Q: What does transition-state theory on rev-vdW-DF2//r2SCAN+rVV10 give for bis(cyclopentadienyl)dihydridomolybdenum adsorbed on a full inhibitor layer of butanethiol (bound by BuSH → C4H9* + S* + ½ H2; 2.7 per nm²) on W (110), bare (supercell area of 1.48 nm²) (remark: not checked against measurements; with estimated vibrations)?
A: The activation energy for molecular desorption from the Arrhenius equation at 250 °C is 0.53 eV, the decadic logarithm of the molecular desorption rate constant in s⁻¹ at 150 °C is 10.7, the decadic logarithm of the molecular desorption rate constant in s⁻¹ at 250 °C is 12.0 and the decadic logarithm of the molecular desorption rate constant in s⁻¹ at 350 °C is 12.8.

Q: What does transition-state theory on HSE06-D3(BJ)//r2SCAN+rVV10 give for BCl3 adsorbed on dried a-SiO2 substrate with strained Si exposed at the surface and free OH at 1.4 groups/nm² (supercell area of 1.45 nm²) (remark: not checked against measurements; one patch of a glass that a learned potential made; the slab has a lower form)?
A: The activation energy for molecular desorption from the Arrhenius equation at 250 °C is 0.55 eV, the decadic logarithm of the molecular desorption rate constant in s⁻¹ at 150 °C is 10.2, the decadic logarithm of the molecular desorption rate constant in s⁻¹ at 250 °C is 11.5, the decadic logarithm of the molecular desorption rate constant in s⁻¹ at 350 °C is 12.3 and the decadic logarithm of the molecular desorption rate constant in s⁻¹ at 450 °C is 12.9.

Task: estimate the transition-state theory on rev-vdW-DF2//r2SCAN+rVV10 result for Mo(CO)6 adsorbed on a full inhibitor layer of 2,2,6,6-tetramethyl-3,5-heptanedione (enol) (bound by Hthd + NH2* → C11H19O2* + NH3; 1.7 per nm²), less one molecule per cell, on amorphous Si3N4 film surface with NH2 and NH site densities of 4.3 and 4.3 nm⁻², respectively (supercell area of 1.16 nm²) (remark: not checked against measurements; one patch of a glass that a learned potential made; the reference layer relaxed to a lower form; the slab has a lower form; with estimated vibrations).
Answer: activation energy for molecular desorption from the Arrhenius equation at 250 °C 0.40 eV, decadic logarithm of the molecular desorption rate constant in s⁻¹ at 150 °C 11.6 and decadic logarithm of the molecular desorption rate constant in s⁻¹ at 250 °C 12.6

Task: estimate the transition-state theory on r2SCAN+rVV10 result for (2,4-dimethylpentadienyl)(ethylcyclopentadienyl)ruthenium adsorbed on a full inhibitor layer of bis(dimethylamino)dimethylsilane (bound by SiMe2(NMe2)2 → SiC6H17N2* + ½ H2; 1.9 per nm²), less one molecule per cell, on Ru (0001), bare (supercell area of 1.57 nm²) (remark: not checked against measurements; with estimated vibrations).
Answer: activation energy for molecular desorption from the Arrhenius equation at 250 °C 1.27 eV, log10 of the prefactor of molecular desorption in s⁻¹ at 250 °C 18.9, decadic logarithm of the molecular desorption rate constant in s⁻¹ at 150 °C 3.7, decadic logarithm of the molecular desorption rate constant in s⁻¹ at 250 °C 6.7 and decadic logarithm of the molecular desorption rate constant in s⁻¹ at 350 °C 8.6